{"compound": "KNaCuAs", "space_group": "P21/m", "method": "DFT (r2SCAN)", "a-axis length [Å]": 5.655, "lattice parameter b [Å]": 5.391, "c [Å]": 6.557}
{"compound": "LaAgZn2", "space_group": "Fm-3m, No. 225", "method": "DFT (r2SCAN)", "a-axis length [Å]": 6.916}
{"compound": "Sr2TaN3", "space_group": "C2/c, No. 15", "system": "P_N (site 1 of 4), on 1 of 12 sublattice sites", "method": "hybrid DFT (HSE06)", "a-axis length [Å]": 6.247, "lattice parameter b [Å]": 11.25, "c [Å]": 12.87, "average bond length at the dopant site (2 nearest neighbors) [Å]": 2.434, "relative change in volume per atom [%]": 5.967}
{"compound": "NiPt", "space_group": "C2/m", "method": "DFT (r2SCAN)", "a-axis length [Å]": 5.340, "lattice parameter b [Å]": 5.340, "c [Å]": 7.844}
{"compound": "Al2O3", "space_group": "P21/c", "method": "DFT (r2SCAN)", "a-axis length [Å]": 3.157, "lattice parameter b [Å]": 12.04, "c [Å]": 5.207, "β (conventional cell) [deg]": 105.5}
{"compound": "Ba2SnTiO6", "space_group": "Fm-3m, No. 225", "method": "DFT-PBEsol", "a-axis length [Å]": 8.094, "ρ [g/cc]": 6.729, "mean NN distance [Å]": 2.160, "average bond length from Ba to its 12 closest atoms [Å]": 2.862}
{"compound": "Ca3Ag2Zn2P4", "space_group": "P-3m1, No. 164", "system": "La_Ca (next to 3 Ag, 6 P and 3 Zn), on 1 of 9 sublattice sites", "method": "DFT (r2SCAN)", "a-axis length [Å]": 4.231, "c [Å]": 14.47, "average bond length at the dopant site (12 nearest neighbors) [Å]": 3.193, "relative change in volume per atom [%]": 0.639}
{"compound": "Sr2In3", "space_group": "C2/m, No. 12", "system": "Ag_In (9-fold site), on 1 of 18 sublattice sites", "method": "DFT (r2SCAN)", "a-axis length [Å]": 11.06, "lattice parameter b [Å]": 11.18, "c [Å]": 5.209, "average bond length at the dopant site (9 nearest neighbors) [Å]": 3.304, "relative change in volume per atom [%]": -0.931}
{"compound": "Pt3Cu5", "space_group": "R-3m, No. 166", "system": "Co_Pt, on 1 of 12 sublattice sites", "method": "DFT (r2SCAN)", "a-axis length [Å]": 5.354, "c [Å]": 12.68, "average bond length at the dopant site (12 nearest neighbors) [Å]": 2.610, "relative change in volume per atom [%]": -0.977}
{"compound": "Hf6PdGa2", "space_group": "P-62m, No. 189", "method": "DFT (r2SCAN)", "a-axis length [Å]": 7.835, "c [Å]": 3.348}
{"compound": "GdAgCu4", "space_group": "F-43m, No. 216", "system": "Li_Cu, on 1 of 16 sublattice sites", "method": "DFT-PBEsol", "a-axis length [Å]": 7.065, "average bond length at the dopant site (6 nearest neighbors) [Å]": 2.518, "relative change in volume per atom [%]": 0.499}
{"compound": "Y2PtGa2", "space_group": "C2/m, No. 12", "method": "DFT (r2SCAN)", "a-axis length [Å]": 10.61, "lattice parameter b [Å]": 4.306, "c [Å]": 10.48, "ρ [g/cc]": 7.968, "mean NN distance [Å]": 2.748, "β (conventional cell) [deg]": 117.0}